Calculated properties

crystal  space group  case  functional  remark  result
CaAu7  Fm-3m  point defect Va_Ca (q = 0), cell size N_atoms = 32  MS-B86bl  -  DOS within ~0.4 eV of E_F 0.350 states/eV per atom
UO2F2  R-3m  sheet, 1 layer  SOGGA  doubtful  conduction-band effective mass 8.20 m_e
SrMgPt2Zn  I-4m2  -  DFT-HSE06  -  DOS within ~0.4 eV of E_F 0.285 states/eV per atom
Mg5SSe4  I-4  -  DFT-PBEsol  -  ρ 3.072 g/cm^3; mean nearest-neighbor separation 2.512 Å; lattice constant a 9.292 Å; cell length c 5.878 Å; mean Mg–neighbor distance (4 nearest neighbors) 2.546 Å
HP2-SiS2  -  point defect Re_Si (site 3 of 3), substitution level 1/12  DD-RSH-CAM  -  calculated max. energy gap near E_F 2.757 eV; calculated gap between the highest occupied and lowest unoccupied levels 2.757 eV; total spin moment m_s of the cell 1 μ_B; maximum site-projected spin moment 0.609 μ_B
In3P2As  C2  -  DFT-PBEsol  -  frequency of the lowest Γ-point optical mode (negative values denote imaginary frequencies) 56.87 1/cm
Hg2ZnS3  Cmc21  (0 1 0)-oriented surface, film thickness 3.5 Å  DFT-HSE06  -  calculated E_g (direct) 2.307 eV
Ga4AlAs3Sb2  Cm  neutral Al interstitial, 30-atom cell, from the pure elements  PET-MAD-S 1.6 (machine-learned potential)  -  defect formation energy 2.44 eV
Cd3ZnO4  Cmmm  point defect Va_Zn (q = 0), 32-atom simulation cell, with respect to the elemental phases  MACE-MPA-0 (machine-learned potential)  -  defect formation energy 3.01 eV
Hf2CoSi2  C2/m  -  DFT-r2SCAN  -  DOS within ~0.4 eV of E_F 0.557 states/eV per atom
Ag2SnSTe2  Cmc21  (1 0 0)-oriented surface, film thickness 13.2 Å  rev-vdW-DF2  -  conduction band minimum below the vacuum level 4.61 eV
CoIrSb2P2  Pc  -  DFT-r2SCAN  -  ΔH_f -0.47 eV per atom
Ni5AuIn2  I4/mmm  -  BEEF-vdW  -  DOS within ~0.4 eV of E_F 1.034 states/eV per atom; electron spin polarization in an energy window around E_F -9.05 %; maximum site-projected spin moment 0.122 μ_B
Li2SOH2  Pmn21  -  DFT-PBEsol  -  average volume per atom 10.7 A^3/atom
Heusler MnCo2Ge  -  point defect Sb_Mn, substitution level 1/8  optB86b-vdW  doubtful: the smearing may have much effect on the result  total spin moment m_s of the cell 38.12 μ_B
SrHI  -  Se substituting for I in a sheet, 1 in 8  DFT-PBEsol  -  conduction band minimum below the vacuum level 5.69 eV